BaTa₇O₉ (space group P4/mmm, No. 123) by OFR2 → formation energy -2.39 eV per atom